Simulation summary

With r2SCAN on r2SCAN+rVV10 geometries, we obtain for a surface Rh atom (bonded to 9 Rh, and to O of the adsorbate; 0.1 Å above the adsorbate-free surface's top heavy atom; one of 2 alike) beside intact adsorbed HCHO on bare Rh(111) (coverage 1.01 per nm²) a ground-state q_Bader(Rh) of 0.14 e and an atoms-in-molecules (AIM) charge on Rh with the core vacancy present and its charge counted of 0.01 e.